DFT results

r²SCAN+rVV10 gives RbAuS3 (space group C2/c) a modulus of elasticity in shear of 6 GPa and a modulus of elasticity of 17 GPa. r²SCAN+rVV10 predicts that GaSi$_{2}$As (space group I$\bar{4}$2d, No. 122) has a modulus of elasticity in shear of 56 GPa and a modulus of elasticity of 135 GPa. r²SCAN+rVV10 predicts that Lu7Pd2Te2 (space group Imm2) has a modulus of elasticity in shear of 35 GPa and a modulus of elasticity of 90 GPa. r2SCAN gives PrZn$_{2}$Ga$_{2}$ (space group I4/mmm, No. 139) a modulus of elasticity in shear of 53 GPa and a modulus of elasticity of 132 GPa. r2SCAN gives CaCu$_{3}$Zn$_{2}$ (space group Cmmm, No. 65) a modulus of elasticity in shear of 39 GPa and a modulus of elasticity of 103 GPa. r²SCAN+rVV10 predicts that In$_{3}$SbTe$_{2}$ (space group I4/mmm, No. 139) has a modulus of elasticity in shear of 26 GPa and a modulus of elasticity of 68 GPa. r²SCAN+U gives RbCrUO6 (space group P21/c) a modulus of elasticity in shear of 21 GPa and a modulus of elasticity of 53 GPa. r²SCAN+rVV10 gives Sc$_{5}$SbSe$_{4}$ (space group R$\bar{3}$m, No. 166) a modulus of elasticity in shear of 48 GPa and a modulus of elasticity of 120 GPa. r²SCAN+U+rVV10 predicts that FeBrCl$_{2}$ (space group C2/c, No. 15) has a modulus of elasticity in shear of 7 GPa and a modulus of elasticity of 17 GPa. r2SCAN predicts that Ho$_{2}$MgTiO$_{6}$ (space group P2$_{1}$/c, No. 14) has a modulus of elasticity in shear of 100 GPa and a modulus of elasticity of 253 GPa. r2SCAN predicts that FeRh$_{4}$Si$_{2}$ (space group R$\bar{3}$m, No. 166) has a modulus of elasticity in shear of 96 GPa and a modulus of elasticity of 252 GPa. r2SCAN predicts that Fe5Cu4 (space group I4/mmm) has a modulus of elasticity in shear of 45 GPa and a modulus of elasticity of 124 GPa.